First-principles data

[ωB97M-V//ωB97X-D3(BJ)] gas-phase ion-pair formation e⁻ + MnCp(CO)(NH3) → MnCp(NH3)⁻ (as loosely held pieces) + CO⁺ + e⁻ (remark: not checked against measurements; a ground state's spin is unsure): 0 K thermochemical threshold energy = 14.46 eV
[PBE0-D3(BJ)//ωB97X-D3(BJ)] gas-phase dissociative electron attachment e⁻ + Sc(OEt)3 → Sc(OEt)2 + OEt⁻ (remark: not checked against measurements): 0 K thermochemical threshold energy = 3.17 eV
[B2GP-PLYP-D3(BJ)//ωB97X-D3(BJ)] THF⁺/CoCl2⁻ ion-pair formation from gas-phase CoCl2(thf) by electron impact, e⁻ + CoCl2(thf) → CoCl2⁻ + THF⁺ + e⁻, thf: tetrahydrofuran (remark: not checked against measurements; spin-contaminated): 0 K thermochemical threshold energy = 7.71 eV
[ωB97M-V//ωB97X-D3(BJ)] the gas-phase dissociative electron attachment e⁻ + Ti(CH2Ph)Cl3 → TiCl3 + CH2Ph⁻ (remark: not checked against measurements): 0 K thermochemical threshold energy = 0.83 eV
[PBE0-D3(BJ)//ωB97X-D3(BJ)] the gas-phase dissociative ionization e⁻ + AlMe2(NC4H8) → AlMe2⁺ + NC4H8 + 2 e⁻, ligand: pyrrolidino (remark: not checked against measurements): 0 K thermochemical threshold energy = 9.99 eV
[CCSD(T)//ωB97X-D3(BJ)] gas-phase ion-pair formation e⁻ + TiH(NHMe)3 → Ti(NHMe)3⁺ + H⁻ + e⁻ (remark: not checked against measurements): 0 K thermochemical threshold energy = 7.94 eV
[B2GP-PLYP-D3(BJ)//ωB97X-D3(BJ)] the gas-phase dissociative ionization e⁻ + Cu(dmae)2 → Cu(dmae) + dmae⁺ (rearranged) + 2 e⁻, dmae: 2-dimethylaminoethoxo (remark: not checked against measurements): 0 K thermochemical threshold energy = 7.83 eV
[r2SCAN-D4//ωB97X-D3(BJ)] gas-phase reaction BCl2(hmds) + e⁻ → BCl2 + hmds⁻, hmds: bis(trimethylsilyl)amido (remark: not checked against measurements): 0 K thermochemical threshold energy = 2.77 eV
[CCSD(T)//ωB97X-D3(BJ)] gas-phase reaction e⁻ + SbCl3·THF → [SbCl2·THF]⁺ + Cl + 2 e⁻, thf: tetrahydrofuran (remark: not checked against measurements): 0 K thermochemical threshold energy = 9.78 eV
[r2SCAN-D4//ωB97X-D3(BJ)] gas-phase dissociative ionization e⁻ + ScH(tBu)2 → Sc(tBu)2⁺ (rearranged) + H + 2 e⁻ (remark: not checked against measurements): 0 K thermochemical threshold energy = 7.89 eV
[PBE0-D3(BJ)//ωB97X-D3(BJ)] gas-phase dissociative ionization e⁻ + Te(NH2)(OtBu) → Te(NH2)⁺ + OtBu + 2 e⁻ (remark: not checked against measurements; a ground state's spin is unsure): 0 K thermochemical threshold energy = 10.37 eV
[PBE0-D3(BJ)//ωB97X-D3(BJ)] gas-phase dissociative ionization e⁻ + ScEt2(OH) → ScEt2 + OH⁺ + 2 e⁻ (remark: not checked against measurements): 0 K thermochemical threshold energy = 18.45 eV
[ωB97M-V//ωB97X-D3(BJ)] gas-phase dissociative ionization e⁻ + BMe2(OPh) → BMe2⁺ + OPh + 2 e⁻ (remark: not checked against measurements): 0 K thermochemical threshold energy = 10.97 eV
[CCSD(T)//ωB97X-D3(BJ)] gas-phase EI fragmentation pathway HfF4(PH3) + e⁻ → HfF3(PH3) + F⁺ + 2e⁻ (remark: not checked against measurements): 0 K thermochemical threshold energy = 24.37 eV
[CCSD(T)//ωB97X-D3(BJ)] the gas-phase ion-pair formation e⁻ + SiF2(NMe2) → SiF2⁻ + NMe2⁺ (rearranged) + e⁻ (remark: not checked against measurements): 0 K thermochemical threshold energy = 7.54 eV
[r2SCAN-D4//ωB97X-D3(BJ)] gas-phase ion-pair formation e⁻ + Ir(NMe2) → Ir⁻ + NMe2⁺ (rearranged) + e⁻ (remark: not checked against measurements): 0 K thermochemical threshold energy = 7.34 eV
[B2GP-PLYP-D3(BJ)//ωB97X-D3(BJ)] loss of neutral acac from PtF(acac) by dissociative electron attachment in the gas phase, forming PtF⁻, acac: acetylacetonato (remark: not checked against measurements): 0 K thermochemical threshold energy = 1.56 eV
[CCSD(T)//ωB97X-D3(BJ)] gas-phase dissociative ionization e⁻ + LaCl2(OtBu) → LaCl2 + OtBu⁺ (rearranged) + 2 e⁻ (remark: not checked against measurements): 0 K thermochemical threshold energy = 11.15 eV
[CCSD(T)//ωB97X-D3(BJ)] gas-phase dissociative ionization e⁻ + SiF3(NHtBu) → SiF3 + NHtBu⁺ (rearranged) + 2 e⁻ (remark: not checked against measurements): 0 K thermochemical threshold energy = 9.96 eV
[PBE0-D3(BJ)//ωB97X-D3(BJ)] gas-phase ion-pair formation e⁻ + SiF(NMe2)3 → SiF(NMe2)2⁻ + NMe2⁺ (rearranged) + e⁻ (remark: not checked against measurements): 0 K thermochemical threshold energy = 8.81 eV
[ωB97M-V//ωB97X-D3(BJ)] the gas-phase dissociative ionization e⁻ + GaCl2(NiPr2) → GaCl(NiPr2) + Cl⁺ + 2 e⁻ (remark: not checked against measurements): 0 K thermochemical threshold energy = 17.35 eV
[ωB97M-V//ωB97X-D3(BJ)] gas-phase dissociative ionization e⁻ + Zr(NCO)(NMe2)3 → Zr(NMe2)3 + NCO⁺ + 2 e⁻ (remark: not checked against measurements): 0 K thermochemical threshold energy = 17.13 eV
[ωB97M-V//ωB97X-D3(BJ)] the gas-phase dissociative electron attachment e⁻ + Y(vinyl)3 → Y(vinyl)2⁻ + C2H3 (remark: not checked against measurements): 0 K thermochemical threshold energy = 2.89 eV
[B2GP-PLYP-D3(BJ)//ωB97X-D3(BJ)] the gas-phase dissociative ionization e⁻ + NiF(iPr-amd) → Ni(iPr-amd) + F⁺ + 2 e⁻, iPr-amd: N,N'-diisopropylacetamidinato (remark: not checked against measurements): 0 K thermochemical threshold energy = 21.94 eV
[PBE0-D3(BJ)//ωB97X-D3(BJ)] the gas-phase ion-pair formation e⁻ + TeCl(OtBu) → Te(OtBu)⁺ + Cl⁻ + e⁻ (remark: not checked against measurements): 0 K thermochemical threshold energy = 7.13 eV
[PBE0-D3(BJ)//ωB97X-D3(BJ)] the gas-phase dissociative electron attachment e⁻ + NbF5(thf) → NbF5⁻ + THF, thf: tetrahydrofuran (remark: not checked against measurements): 0 K thermochemical threshold energy = -0.73 eV
[PBE0-D3(BJ)//ωB97X-D3(BJ)] gas-phase dissociative ionization e⁻ + TiEt4 → TiEt3 + C2H5⁺ + 2 e⁻ (remark: not checked against measurements): 0 K thermochemical threshold energy = 10.62 eV
[r2SCAN-D4//ωB97X-D3(BJ)] gas-phase ion-pair formation e⁻ + MgCp(vinyl) → Mg(vinyl)⁺ + Cp⁻ + e⁻ (remark: not checked against measurements): 0 K thermochemical threshold energy = 8.58 eV
[CCSD(T)//ωB97X-D3(BJ)] dissociative electron attachment to gas-phase OsOF4 yielding OsF4⁻ + O (remark: not checked against measurements; some of this molecule's thresholds have a large triples correction): 0 K thermochemical threshold energy = 0.70 eV
[PBE0-D3(BJ)//ωB97X-D3(BJ)] gas-phase dissociative ionization e⁻ + Cu(nacnac)(CNMe) → Cu(nacnac)⁺ + CNMe + 2 e⁻, CNMe: methyl isocyanide, nacnac: N,N'-dimethyl-2,4-pentanediiminato (remark: not checked against measurements): 0 K thermochemical threshold energy = 8.17 eV
[r2SCAN-D4//ωB97X-D3(BJ)] gas-phase dissociative electron attachment e⁻ + WCl4(OiPr)2 → WCl4(OiPr)⁻ + OiPr (remark: not checked against measurements): 0 K thermochemical threshold energy = 0.63 eV
[ωB97M-V//ωB97X-D3(BJ)] the gas-phase dissociative ionization e⁻ + SbCl2(OSiMe3) → SbCl2 + OSiMe3⁺ (rearranged) + 2 e⁻ (remark: not checked against measurements): 0 K thermochemical threshold energy = 9.78 eV